Simulation summary

Calculations on CoFePt in P-6m2, no. 187 with SCAN+rVV10 (remark: doubtful: it includes the strain energy of another functional's geometry) yield a formation energy per atom of -0.26 eV atom⁻¹.
Calculations on a neutral Ge vacancy in SrRuGe3 in P63/mmc (30-atom cell, from the pure elements) with DFT-PBEsol yield a defect formation energy of 1.74 eV.
Calculations on As substituting for Se (next to 1 Bi and 2 Sb) in Bi3Sb3Se2Te7 in Cm (1 in 6) with HSE06+D3(BJ) yield a substitutional energy of 0.96 eV.
With DFT-r2SCAN, we obtain for K4O4Th(0 1 0) surface in C2/m, no. 12 (3.7 Å film) an E_surf of 0.54 J/m^2.
Calculations on HNaSb2Sr3(1 0 0) surface in Immm, no. 71 (9.4 Å film) with DFT-PBEsol yield an electron affinity of 2.29 eV.
With TASK, we obtain for In2SbAsS6Se2 in P1 a hole effective mass (harmonic mean over directions) of 1.217 mₑ.
With HSE06+D3(BJ), we obtain for a 2D slab of Se10Sn2Ti2Zr in C2/m, no. 12 (2 layers) a calculated minimum direct energy gap of 0.955 eV.
Calculations on BrCl2CsPb in P4/mbm, no. 127 with SCAN+rVV10 yield an electron band mass of 0.25 mₑ.
With r2SCAN+D3(BJ), we obtain for a sheet of VPt2SSe5 in Cm (1 layer) (remark: doubtful) an ionization energy of 5.60 eV.
With MS-B86bl, we obtain for LaPdRhSi2(1 0 0) surface in I-4m2, no. 119 (8.3 Å film) (remark: doubtful: it includes the strain energy of another functional's geometry) an E_surf of 1.31 J/m^2.
Calculations on a neutral Zr-site vacancy (V_Zr) in InIr2Zr in P4/mmm, no. 123 (32-atom cell) with HISS yield a density of states N(E) averaged over approximately EF ± 0.4 eV of 0.284 states/eV per atom.
Calculations on BaN2O4SrTa2 in Cm, no. 8 with vdW-DF3-opt1 (remark: doubtful: it includes the strain energy of another functional's geometry) yield a mixing energy relative to SrTaNO2 and BaTaNO2 in the Ima2 structure of 11.44 meV per atom.
Calculations on a neutral Mg self-interstitial (Mg_i) in BLiMgN2 in I-4m2, no. 119 (45-atom cell) with DFT-PBEsol yield a calculated max. energy gap near EF of 1.957 eV and a calculated highest occupied to lowest unoccupied eigenvalue gap of 0.556 eV.
Calculations on the (101) surface of TiBi2 in I4/mcm (8.9 Å film) with MVS yield a work function of 4.00 eV.
With DFT-HSE06, we obtain for C5OZr6(0 1 0) surface in C2/m, no. 12 (4.9 Å film) (remark: doubtful: it includes the strain energy of another functional's geometry) an E_surf of 4.12 J/m^2.
With DFT-HSE06, we obtain for a neutral Sb-site vacancy (V_Sb) (next to 1 Ga and 3 In) in As3GaIn4Sb2 in Cm, no. 8 (30-atom cell) (remark: doubtful) a total spin moment ms of the cell of 0.500 μB and a highest spin moment of any atom of 0.069 μB.
With DFT-PBEsol, we obtain for CoCu2Pt in I-4m2, no. 119 a V/N of 12.2 Å^3/atom.
In experiments on HfO2 (phase not stated), the band gap is 6.0 eV (gate dielectric). With DFT-HSE06, we obtain for the (100) surface of HfO2 in C2/m (7.7 Å film) a calculated energy band gap of 5.50 eV.
Calculations on GaPtSi(1 0 0) surface in P4/nmm, no. 129 (10.2 Å film) with HISS yield a work function of 4.80 eV.
Calculations on BiYZr(1 0 0) surface in P4/nmm, no. 129 (4.3 Å film) with DFT-PBEsol yield a calculated energy band gap of 0.00 eV.
With DFT-r2SCAN, we obtain for LiNa3O4Pt in Cm, no. 8 a formation energy per atom of -1.32 eV atom⁻¹.
Calculations on the (001) surface of Nb6Mo5Rh in Immm (13.5 Å film) with DFT-HSE06 yield a density of states N(E) averaged over approximately EF ± 0.2 eV of 0.591 states/eV per atom.
Calculations on Cu8Ge(1 0 0) surface in I4/mmm, no. 139 (7.6 Å film) with PET-OMat-S (machine-learned potential) yield an E_surf of 1.55 J/m^2.
Calculations on TiAl3-type InPd3 with DFT-HSE06 yield a density of states N(E) averaged over approximately EF ± 0.4 eV of 0.286 states/eV per atom.